r²SCAN predicts that AgCu2Sc3Se6 (C2/m) has a ΔEf of -1.27 eV atom⁻¹.
r²SCAN gives ordered Mg2Ge0.5Si0.5 (Cmmm) a ρ_calc of 2.22 g/cm^3, an E_hull (compound itself excluded from the hull) of 217 meV/atom, a cohesive energy of 2.63 eV atom⁻¹ and an electronic density of states at the Fermi level N(EF) of 0.09 per eV per atom.
PBEsol gives the Al20Ga4Fe7 (210) surface (Pm-3) (non-spin-polarized) (remark: may be polar) an E_surf of 1.71 J/m2.
r²SCAN gives GaOs2Sc (Fm-3m) a ΔEf of -0.11 eV atom⁻¹.
r²SCAN+rVV10, from the optical spectrum predicts that HfSBr (R3m) has a Drude plasma frequency of 1.65 eV.
r²SCAN predicts that the BiY2Se4 (112) surface (Imma) has an E_surf of 0.34 J/m2.
r²SCAN predicts that RhTc3Sc2 (P63/mmc) has a net magnetic moment μ of 0.00 Bohr magnetons per atom.
r²SCAN gives monoclinic cobalt diarsenide a bulk modulus K of 142 GPa.